Calculated properties

| formula | symmetry | system | lab value | theory | remark | net moment [μB per atom] |
|---|---|---|---|---|---|---|
| CeFe2LaPb2 | No. 99 | - | - | PW91 | doubtful | 0.48 |
| NaNiO6Si2 | No. 21 | - | - | PBE+U | - | 0.00 |
| CF2Gd2 | No. 164 | - | - | hybrid DFT (HSE06) | - | 2.80 |
| Fe4N | Pm-3m | - | saturation moment per atom 1.77 μB (γ′, antiperovskite, 0 K) | PW91 | - | 1.42 |
| S4Se4VW3 | No. 187 | - | - | DFT-PBE | - | 0.05 |
| NiPt | No. 166 | shear strain of +4.5% between the [0001] and [11-20] directions | unstrained NiPt (disordered, Fm-3m): saturation moment per atom 0.25 μB (disordered, vibrating sample magnetometer) | DFT-PBE | - | 0.50 |
| Fe7Mn | No. 10 | (001)-plane biaxial strain: +2% | - | DFT (LDA) | - | 2.00 |
| VReS4 | P-3m1 | +1% biaxial strain in the (0001) plane | - | optB88-vdW | - | 0.11 |
| Fe2Ni5Pt | No. 47 | (100)-plane biaxial strain: -3.6% | - | DFT-PBEsol | - | 1.16 |
| GaMnNiSn | No. 216 | - | - | DFT-PBE | - | 0.95 |
| NbO6Pb2Ru | No. 123 | (001)-plane biaxial strain: -1% | - | DFT-PBE | - | 0.11 |
| CoNi3O4 | No. 10 | under uniaxial strain of -1.5% in the [100] direction | - | DFT-PBEsol | - | 0.12 |